Calculated properties

Within transition-state theory on r2SCAN+rVV10, the reaction Ru(chd)(CO)3 → Ru(chd)(CO)2* + CO* (Ru(chd)(CO)3 = tricarbonyl(1,3-cyclohexadiene)ruthenium) at a full inhibitor layer of pyridine (bound by pyridine → C5H4N* + ½ H2; 4.5 per nm²) on clean TiN (100) facet (1.78 nm² slab cell, gas phase at 10 Pa) (remark: not checked against measurements; a by-product's leaving isn't counted; a higher saddle may lie on the way; from a constrained structure, not a true saddle; its electronic state is in doubt; the product can fall back, so it assumes a further step that takes 1 s; with estimated vibrations) is found to have a log10 of the net turnover frequency in s⁻¹ at 150 °C, neglecting competing reactions of -27.8, a log10 of the net turnover frequency in s⁻¹ at 250 °C, neglecting competing reactions of -25.4 and a log10 of the net turnover frequency in s⁻¹ at 350 °C, neglecting competing reactions of -23.8.
the elementary step Ru(CH2CHCHCH2)* + O* → Ru(CH2CHCHCH)* + OH* on Ru(10-15) was studied in r2SCAN+rVV10//rev-vdW-DF2 (remark: the same calculation in rev-vdW-DF2 missed its lab check), where its E_act vs. separately adsorbed reactants equals 2.03 eV.
gaseous RuEt(CO) (name: carbonyl(ethyl)ruthenium) was studied in B2GP-PLYP-D3(BJ)//ωB97X-D3(BJ) (remark: not checked against measurements), where its IP_vert equals 7.43 eV and its EA_vert equals 1.19 eV.
gaseous NF2Cl⁻ (doublet, in loosely held pieces, anion of: chlorodifluoroamine) was studied in ωB97X-D3(BJ), where its shortest N–F distance equals 1.356 angstrom and its R_N–Cl equals 2.985 angstrom.
Within ωB97M-V/SMD//B3LYP-D4, the second activated complex formed as water breaks the Ga–As bond of Ga(OH)2(H2O)-AsH2 (a cluster mimicking GaAs) with the help of NH3 in an aqueous medium (3 further explicit waters, etchant at 1 mol/L, hydrolysis; at this point: Ga-As breaks) is found to have a Ga-As Wiberg bond order (bond to the leaving group) of 0.25, an IAO-derived charge of the gallium center of 1.27 e and an IAO charge on the leaving As of 0.21 e.
Within RPBE//rev-vdW-DF2, the reaction Ru(chd)(CO)2* → Ru(chd)(CO)* + CO* on Al-terminated RuAl(100) (chd: 1,3-cyclohexadiene) (remark: this method puts whole depositions too far uphill) is found to have a ΔEr (each adsorbed species calculated separately) of 0.36 eV.
Within r2SCAN with HSE06 band edges, interstitial Ta in CaF2 in Fm-3m (with the pure elements as reservoirs) (remark: a lower state may be missing; an unsure finite-size correction; not checked against measurements) is found to have a formation energy with the Fermi level at midgap of 3.35 eV and a defect charge state q (EF at midgap) of 3 e.
Within HSE06 (relaxed in HSE06), O_i defect in amorphous In-Ga-Zn oxide, cation ratio In:Ga:Zn = 1:3:2 (at a site where it rests at charge 0 as a peroxide ion, with O bonded to Zn at 2.06 Å, In at 2.16 Å, Zn at 2.17 Å, and O bonded to Zn at 1.94 Å, Zn at 1.99 Å) (remark: a learned potential made the glass; not checked against measurements, and a related check on crystals missed; one site in one model) is found to have an effective electron correlation energy (U) of -0.29 eV.
Within r²SCAN, an O atom (bonded to 1 In, 1 Ga and 1 Zn at 1.84 to 2.12 Å) in a-InGaZnO4 (quenched sample no. 6, free of defects) (remark: such values missed their lab check; a learned potential made the glass) is found to have a ¹⁷O C_Q of 3.96 MHz and an electric field gradient asymmetry parameter of 0.82.
Within rev-vdW-DF2, the reaction Ti(N(CH3)2)(Cp)* → Ti(N(CH3)2)* + (Cp)* on Si-terminated TiSi(210) (axes b < c < a) (remark: this method missed its lab check) is found to have a transition-state energy relative to the adsorbed reactant of 2.16 eV.
Within harmonic transition-state theory on r2SCAN+rVV10//rev-vdW-DF2, the bond-breaking step MoF6* → MoF5* + F* on hydrogen-precovered molybdenum (110), 5.3 H nm⁻² (surface cell area 1.12 nm²) (remark: the same calculation in rev-vdW-DF2 missed its lab check on clean surfaces' barriers; DFT didn't follow the whole path; the saddle is mainly another motion than the bond's breaking; may be too fast, as any rise to the separated fragments isn't counted; further bonds break past the saddle) is found to have a log10(k1/s⁻¹), forward step, T = 200 °C of 7.7, a log10(k1/s⁻¹), forward step, T = 300 °C of 8.5 and a log10(k1/s⁻¹), forward step, T = 400 °C of 9.0.
Within PBEsol on HSE06 geometries, a pair made of an O-site vacancy and an interstitial H atom (V_{O}–H_{i}) in HfSiO4 in I4_1/amd (charge 0, spin 1/2, about Cs symmetry, nucleus: Si with 4 O at 1.62 to 1.63 Å, 3.6 Å from the atom with the most spin) (remark: this charge is never the stable one; the isotropic part lacks core polarization) is found to have a Fermi-contact hyperfine coupling a for silicon-29 of -54.3 MHz and a b(²⁹Si) (A∥ = a + 2b) of -0.86 MHz.
Within ωB97X-D3(BJ), gaseous SbClBr⁺ (singlet, cation of: bromochloroantimony) is found to have a R_Sb–Cl of 2.243 angstrom, a R_Sb–Br of 2.376 angstrom and a bond angle ∠(Br–Sb–Cl) of 100 degrees.
a 3-atom Rh cluster on β-Si3N4(10-10) with 4.5 NH2 and 4.5 NH per nm² (lowest total energy among the structures sampled, no cluster-surface reaction) was studied in rev-vdW-DF2 (remark: the same calculation in r2SCAN+rVV10 missed its lab check; an atom lies within the surface; may include a change of the surface itself; the flat form isn't level), where its average adatom–adatom binding energy per atom of the cluster, isolated-adatom reference (positive = attractive) equals 0.95 eV and its reaction energy for cluster(N) → cluster(N−1) + isolated adatom, all adsorbed equals 1.74 eV.
Within PBEsol + Boltzmann transport with a constant mean free path, AuPb3 in I-42m (r2SCAN structure) (remark: the same calculation in r2SCAN missed its lab check) is found to have a 1/(e·abs(mean RH)) at 295 K of 9.10 ×10²² cm⁻³ and a Hall mobility per nm of mean free path at 295 K of 0.336 cm²/Vs.
Within HSE, a Si-site vacancy (V_{Si}) in zinc-blende SiGe (an ordered alloy, charge -3, spin 1/2, about C2v symmetry, nucleus: Si with 4 Ge at 2.40 Å, 6.23 Å from the atom with the most spin, mean of 4 alike) is found to have a local spin population from Voronoi analysis of 0.008 electrons, a Ns↑ − Ns↓ in the atom's PAW sphere of 0.001 electrons and a site-projected net spin of p character (PAW sphere) of 0.003 electrons.
The etch step (*O)3SiF + CH3F(g) → (*O)2SiF2 + *OCH3 (CH3F breaking the Si-O back bond) on amorphous SiO2 with 4.1 OH per nm² (at the Si that starts bonded to F at 1.58, O at 1.60, O at 1.61 and O at 1.63 Å, whose 1.63 Å bond breaks, 1.45 nm² cell) was studied in r2SCAN+rVV10 (remark: one patch of a glass that a learned potential made; one site of one small amorphous model; the reference surface relaxed to a lower form; the surface is metastable, as it has a lower form), where its Si-F distance at the transition state (a bond that the reaction forms) equals 1.77 Å, its O-C distance at the transition state (a bond that the reaction forms) equals 2.22 Å, its scissile F–C bond length in the transition structure equals 2.09 angstrom, its scissile Si–O bond length in the transition structure equals 1.72 angstrom and its ν_imag(TS) (lower bound) equals 474 cm⁻¹.
Within PBEsol on r2SCAN geometries, a substitutional Ti impurity at the Hf site (Ti_{Hf}) in HfN in Fm-3m (rich limits from the elemental reference phases or the onset of spontaneous vacancy formation, neglecting secondary compound phases) (remark: not checked against measurements) is found to have a solution energy of Ti under Hf-rich conditions, relative to bulk Ti of -0.28 eV and a solution energy of Ti under N-rich conditions, relative to bulk Ti of -2.17 eV.
Within r²SCAN, Y-doped tetragonal (P42/nmc) ZrO2 with Y on 6.25% of cation sites and compensating vacancies on 1.56% of O sites (in-plane cell vectors of the polar phase's (001) plane scaled by +1% biaxial strain, own orientation of lowest energy, one special quasi-random Zr30Y2O63 cell) (remark: the same calculation in r2SCAN+rVV10 missed its lab check; the tetragonal cell is distorted, and is tetragonal only on average) is found to have an average clamped static dielectric constant of 42.5, an ε⊥ at constant strain (4-fold axis in-plane) of 44.0, a lowest principal low-frequency permittivity at constant strain, electronic plus ionic of 18.8, an intermediate principal value of the clamped static dielectric tensor of 35.1 and an ε_max^S (static, largest principal value) of 73.4.
Within RPBE, Co substituting for Al at the Σ3 (111)[1-10] symmetric tilt grain boundary in CsCl-type RhAl (one solute atom per 0.61 nm²) (remark: not checked against measurements) is found to have a minimum segregation energy over all sites, relative to a substitutional site in bulk RhAl (negative if bound) of -0.18 eV.
LuPtP in P-6m2 (r2SCAN structure) was studied in HSE06 + Boltzmann transport with a constant mean free path (remark: not checked against measurements; the lattice has imaginary phonons at 295 K in one or more functionals), where its Δρ⊥/ρ0 (orbital, averaged over three axes, Bλ = 100 T·nm) equals 0.24 %, its Δρ⊥/ρ0 (orbital, averaged over three axes, Bλ = 1000 T·nm) equals 12 %, its orbital LMR at B × MFP = 100 T nm (mean of three axes) equals 0.036 % and its orbital LMR at B × MFP = 1000 T nm (mean of three axes) equals 2.1 %.
Within RPBE, the Ta adatom on Al-terminated D022 Al3Ta(001) (ideal cut, lowest-energy termination) (remark: the same calculation in r2SCAN missed its lab check on pure metals' adatoms; its lowest form is Ta on Al's site plus Al adatom; uses lower magnetic states in which it wasn't relaxed; this ideal face wouldn't be stable in equilibrium) is found to have an Em of 2.83 eV, an effective diffusion barrier, formation energy plus migration barrier, stoichiometric crystal at 300 °C of 3.71 eV and a saddle-point energy relative to the unreconstructed defect of 1.00 eV.
Within RPA@PBEsol on r2SCAN+rVV10 geometries, an antiparallel bilayer of BN midway between Ab Ba and Ab Cb stacking (sites lettered from the bottom, anions in capitals) (remark: not checked against measurements; sensitive to the layer spacing, which this method didn't relax) is found to have an energy relative to Ab Ba stacking of 7.24 meV per unit cell.
silicon on Sc sites in the Al3Sc(111) / N-terminated WC-type TaN(0001) coincidence interface (areal solute density 1/0.87 nm⁻², commensurate 1:4 surface cells, θ = 0°, ε(TaN) = -1.6%, -1.6%) was studied in r²SCAN (remark: this method missed its lab check; an idealized interface, with no sites tried inside the TaN; the conductor would break within itself first; the fracture surfaces are metastable), where its Rice-Wang strengthening energy per solute atom (positive = strengthening, negative = embrittling), solute remaining on the Al3Sc surface equals -0.26 eV and its solute effect on work of separation, ΔW_sep per unit area, solute on the Al3Sc cleavage surface equals -0.05 J/m^2.